Computed values

When rhombohedral MgNiMn3O8 (R-3m, No. 166) is calculated with r2SCAN+U, the spontaneous magnetization is 0.58 T.

We ran DFT-r2SCAN on rhombohedral Mn3RuS6 (R-3, No. 148) and found that its spontaneous magnetization is 0.74 T and its spin polarization ratio at the Fermi level is 100 %.

We ran DFT-r2SCAN on tetragonal Ni5Rh4 (I4/mmm, No. 139) and found that its spontaneous magnetization is 0.87 T and its spin polarization ratio at the Fermi level is -38 %.

When Ti6Mn5In (Immm) is calculated with DFT-r2SCAN, the spontaneous magnetization is 0.42 T and the spin polarization ratio at the Fermi level is -33 %.

We ran DFT-r2SCAN on rhombohedral Rb6IF12 (R-3, No. 148) and found that its spontaneous magnetization is 0.025 T.

We ran DFT-r2SCAN on La2Rh3IrSb4 (P-4m2) and found that its spontaneous magnetization is 0.042 T and its spin polarization ratio at the Fermi level is 9 %.

We ran DFT-r2SCAN on La2CuIrO6 (P21/c) and found that its spontaneous magnetization is 0.19 T and its spin polarization ratio at the Fermi level is -100 %.

We ran DFT-r2SCAN on MoCr2MnAl2 (P4mm) and found that its spontaneous magnetization is 0.16 T and its spin polarization ratio at the Fermi level is 61 %.

We ran DFT-r2SCAN on Hf3Co4Ge2Si2 (Immm) and found that its spontaneous magnetization is 0.15 T and its spin polarization ratio at the Fermi level is 1 %.

When La4AgAl (P4/mmm) is calculated with DFT-r2SCAN, the spontaneous magnetization is 0.15 T and the spin polarization ratio at the Fermi level is 4 %.

We ran DFT-r2SCAN on cubic TiVMnFe (F-43m, No. 216) and found that its spontaneous magnetization is 0.23 T and its spin polarization ratio at the Fermi level is -8 %.

When hexagonal Rb6NbP4 (P63mc, No. 186) is calculated with r2SCAN+rVV10, the spontaneous magnetization is 0.029 T and the spin polarization ratio at the Fermi level is -99 %.

When tetragonal SrCo2P2N (I4/mmm, No. 139) is calculated with DFT-r2SCAN, the spontaneous magnetization is 0.081 T and the spin polarization ratio at the Fermi level is 43 %.

We ran DFT-r2SCAN on cubic Ag3GeO4 (P-43n, No. 218) and found that its spontaneous magnetization is 0.11 T and its spin polarization ratio at the Fermi level is -79 %.

We ran DFT-r2SCAN on rhombohedral Zr2Fe15Al2 (R-3m, No. 166) and found that its spontaneous magnetization is 1.62 T and its spin polarization ratio at the Fermi level is -38 %.

We ran r2SCAN+U+rVV10 on trigonal Cs2NaMnBr6 (P-3m1, No. 164) and found that its spontaneous magnetization is 0.14 T and its spin polarization ratio at the Fermi level is 100 %.